Compound, Symmetry, System, Functional, Remark, Result
alpha-quartz SiO2, "P3221, no. 154", point defect Sc_Si, HSE06, this charge state isn't settled, "distance from the Sc atom to its nearest neighbour, O (charge +3) 1.85 Å; displacement of the Sc atom from the lattice site (charge +3) 2.01 Å; distance from the Sc atom to its nearest neighbour, O (charge +2) 1.88 Å; displacement of the Sc atom from the lattice site (charge +2) 1.87 Å; distance from the Sc atom to its nearest neighbour, O (charge +1) 1.86 Å; displacement of the Sc atom from the lattice site (charge +1) 1.56 Å"
monoclinic HfO2, P21/c, Sc on Hf's site, DD-RSH-CAM, -, "distance from the Sc atom to its nearest neighbour, O (charge -1) 2.05 Å; displacement of the Sc atom from the lattice site (charge -1) 0.03 Å"
alpha-Al2O3, "R-3c, no. 167", point defect Sc_Al, DD-RSH-CAM, this charge state isn't settled, "distance from the Sc atom to its nearest neighbour, O (charge -1) 2.04 Å; displacement of the Sc atom from the lattice site (charge -1) 0.11 Å; distance from the Sc atom to its nearest neighbour, O (charge -2) 2.03 Å; displacement of the Sc atom from the lattice site (charge -2) 0.25 Å; distance from the Sc atom to its nearest neighbour, O (charge -4) 1.98 Å; displacement of the Sc atom from the lattice site (charge -4) 0.29 Å"
GaInZnO4, "R3m, no. 160", point defect Sc_Zn, HSE06, -, "distance from the Sc atom to its nearest neighbour, O (charge +1) 2.00 Å; displacement of the Sc atom from the lattice site (charge +1) 0.07 Å"